DFT results

Q: What does EAM (force field) give for MoFe3Co in Cm?
A: The shear modulus (Hill average) is 76.63 GPa, the Young's modulus (Hill average) is 201.8 GPa, the Poisson's ratio (Hill average) is 0.317, the longitudinal speed of sound in a polycrystal is 5.732 km/s, the transverse speed of sound in a polycrystal is 2.970 km/s and the elastic Debye temperature is 428.5 K.

Q: What does MACE-MPA-0 (machine-learned potential) give for BaPtGaSn2 in I4mm?
A: The shear modulus (Hill average) is 27.86 GPa, the Young's modulus (Hill average) is 71.81 GPa, the elastic constant C11 is 92.07 GPa, the elastic constant C12 is 31.12 GPa, the elastic constant C13 is 42.28 GPa and the elastic constant C33 is 95.59 GPa.

Experimentally, SiC (phase not stated) has a shear modulus of 190 GPa (ceramic). Experimentally, SiC (α, P63mc) has a Young's modulus of 420 GPa (ceramic, pressureless sintered, about 96-99% dense, with sintering additives).
Task: estimate the MACE-MPA-0 (machine-learned potential) result for 2H-SiC in P63mc.
Answer: shear modulus (Hill average) 161.7 GPa, Young's modulus (Hill average) 388.9 GPa, elastic constant C11 456.1 GPa, elastic constant C12 132.9 GPa, elastic constant C13 52.51 GPa and elastic constant C33 572.7 GPa

Q: What does PET-OMat-S (machine-learned potential) give for VMn2 in I4/mmm?
A: The shear modulus (Hill average) is 99.48 GPa, the Young's modulus (Hill average) is 254.4 GPa, the elastic constant C11 is 336.2 GPa, the elastic constant C12 is 123.2 GPa, the elastic constant C13 is 114.7 GPa and the elastic constant C33 is 346.4 GPa.

Q: What does PET-OMat-S (machine-learned potential) give for Ir2Sn2SeS in P-1 (4 + 4 superlattice)?
A: The shear modulus (Hill average) is 63.03 GPa, the Young's modulus (Hill average) is 160.4 GPa, the Poisson's ratio (Hill average) is 0.273, the longitudinal speed of sound in a polycrystal is 4.462 km/s, the transverse speed of sound in a polycrystal is 2.495 km/s and the elastic Debye temperature is 304.5 K.

Q: What does SevenNet-0 (machine-learned potential) give for MnZnMo2O8 in P-1 (2 + 2 superlattice)?
A: The shear modulus (Hill average) is 27.39 GPa, the Young's modulus (Hill average) is 75.87 GPa, the Poisson's ratio (Hill average) is 0.385, the longitudinal speed of sound in a polycrystal is 5.317 km/s, the transverse speed of sound in a polycrystal is 2.297 km/s and the elastic Debye temperature is 340.0 K.

Experimentally, AlAs (F-43m) has a shear modulus of 44 GPa and a Young's modulus of 116 GPa.
Task: estimate the PET-OMAD-S (machine-learned potential) result for B8 AlAs.
Answer: shear modulus (Hill average) 27.96 GPa, Young's modulus (Hill average) 75.44 GPa, elastic constant C11 126.4 GPa, elastic constant C12 61.24 GPa, elastic constant C13 55.55 GPa and elastic constant C33 153.1 GPa

Task: estimate the PET-OMat-S (machine-learned potential) result for Ti4GeB2P in P-6m2.
Answer: shear modulus (Hill average) 81.99 GPa, Young's modulus (Hill average) 205.2 GPa, elastic constant C11 218.4 GPa, elastic constant C12 86.24 GPa, elastic constant C13 96.53 GPa and elastic constant C33 245.1 GPa

Task: estimate the SevenNet-l3i5 (machine-learned potential) result for Sc2HfTiRu2Co2 in P4mm (1 + 1 superlattice).
Answer: shear modulus (Hill average) 40.25 GPa, Young's modulus (Hill average) 111.5 GPa, elastic constant C11 254.9 GPa, elastic constant C12 123.4 GPa, elastic constant C13 119.9 GPa and elastic constant C33 227.9 GPa

Q: What does PET-OMat-S (machine-learned potential) give for WMoRuRh in P4mm (1 + 1 superlattice)?
A: The shear modulus (Hill average) is 129.0 GPa, the Young's modulus (Hill average) is 333.6 GPa, the highest zone-centre vibration of the computed cell is 206.9 cm⁻¹, the Poisson's ratio (Hill average) is 0.293, the longitudinal speed of sound in a polycrystal is 5.719 km/s and the transverse speed of sound in a polycrystal is 3.092 km/s.

Q: What does PET-MAD-S 1.6+D3(BJ) (machine-learned potential) give for Cd4SSeTe2 in I-4?
A: The shear modulus (Hill average) is 13.71 GPa, the Young's modulus (Hill average) is 37.44 GPa, the elastic constant C11 is 57.01 GPa, the elastic constant C12 is 41.24 GPa, the elastic constant C13 is 41.34 GPa and the elastic constant C33 is 56.32 GPa.

Q: What does PET-OMAD-S+D3(BJ) (machine-learned potential) give for KBaSb in P63/mmc?
A: The shear modulus (Hill average) is 16.26 GPa, the Young's modulus (Hill average) is 40.76 GPa, the elastic constant C11 is 50.24 GPa, the elastic constant C12 is 28.47 GPa, the elastic constant C13 is 7.94 GPa and the elastic constant C33 is 59.20 GPa.